Calculated properties

## Sc4C3 (I-43d, No. 220)
DD-RSH-CAM results
computed bandgap energy: 0.82 eV

## Fe7Ga3 (C2/m, No. 12)
DFT (r2SCAN) results
bulk modulus: 152 GPa

## zinc germanate (Zn2GeO4) (R-3, No. 148)
DFT (r2SCAN) results
magnetic moment per atom: 0.00 μB per atom

## AgZnInTe3 (Cm, No. 8), temperature: 300
Boltzmann equation in PET-MAD, on a structure that the potential relaxed and DFT didn't results
average phonon thermal conductivity at room temperature from Boltzmann transport with an ML potential: 2.93 W m-1 K-1
κL along the highest-κL direction (BTE, MLIP, 300 K): 3.03 W m-1 K-1
lattice thermal conductivity along the least conductive direction at room temperature (BTE, machine-learned potential): 2.79 W m-1 K-1
anisotropy factor κ_lat(max)/κ_lat(min) at room temperature from the BTE with MLIP force constants: 1.09
mean lattice contribution to the thermal conductivity at room temperature with all elements monoisotopic (Boltzmann equation, machine-learnt potential): 2.95 W m-1 K-1
average phonon linewidth-to-frequency ratio at room temperature from the Boltzmann transport equation with a machine-learned interatomic potential: 2.45 %

## Tb2H4Se (R-3m)
PBEsol, with HSE06's band energies results
remark: not converged
μn (∥ c): 190 cm²/(V s)

## Zr4C3O (Cmmm, No. 65)
DFT (r2SCAN) results
intrinsic London penetration depth from r²SCAN, with any correction for spin-orbit coupling: 48 nm
coherence length ξ of the defect-free superconductor from r2SCAN, with any correction for spin-orbit interaction: 1139 nm
λ⟨ω²⟩ (r2SCAN, with any SOC correction): 867 meV²
ωln: 37.4 meV

## CaMnSb2 (P4/nmm, No. 129), (101) facet
DFT (r2SCAN) results
surface energy σ: 0.62 J m-2

## Y3In5O12 (Ia-3d, No. 230)
r2SCANh results
remark: without LO-TO splitting
ω_max(Γ): 701 cm^-1